DFT results

Formula; Symmetry; System; Functional; Result
In₅NP₃As; Imm2, orthorhombic; (010)-oriented surface, 4.1 Å thick; r2SCAN+D3(BJ); E_vac − E_VBM 5.10 eV
AlGa3As2N2; Fmm2; -; DFT-PBE; "electronic DOS in a window of about ±0.4 eV centered on the Fermi energy 0.116 states/eV per atom; mixing enthalpy with respect to P-4m2 Ga₂AsN and P-4m2 Al₂AsN -4.455 meV atom⁻¹"